DFT results

Task: estimate the r²SCAN result for a Ga atom (neighbours O at 1.85, 1.87 and 1.91 Å; H at 1.58 Å; nearest metal Zn at 2.96 Å; 1.58 Å from the defect) at an O vacancy holding two H (charge +2; as one H on metal and a hydroxyl; the missing O was bonded to 1 Ga and 3 Zn; nearest metals Ga at 1.7 Å, Zn at 2.3 Å, Zn at 2.8 Å, Zn at 3.0 Å and Zn at 3.4 Å) in amorphous oxide of Ga and Zn in the atomic ratio 1:2 (remark: such values missed their lab check; a learned potential made the glass).
Answer: gallium-71 quadrupolar coupling C_Q -18.7 MHz and EFG tensor asymmetry 0.75